Calculated properties

| Crystal | Case | Method | Remark | Energy change on splitting the molecule into two hydroxyl groups [eV] |
|---|---|---|---|---|
| single H₂O (molecular or dissociated into 2 OH) in a-GaZnO (Ga:Zn = 1:2) | at a site beside a void where it rests at charge 0 as two hydroxyls, with O bonded to Ga at 1.98 Å, Zn at 2.06 Å, Zn at 2.11 Å, and O bonded to Zn at 2.03 Å, Zn at 2.08 Å, Zn at 2.09 Å | HSE06 | a learned potential made the glass; not checked against measurements, and a related check on crystals missed; one site in one model | -0.51 |
| single H₂O (molecular or dissociated into 2 OH) in a-InGaO (In:Ga = 1:5) | at a site beside a void where it rests at charge 0 as two hydroxyls, with O bonded to Ga at 1.92 Å, In at 2.15 Å, and O bonded to Ga at 1.95 Å, In at 2.18 Å | HSE06 | a learned potential made the glass; not checked against measurements, and a related check on crystals missed; one site in one model; includes a lasting rearrangement of the glass | -0.23 |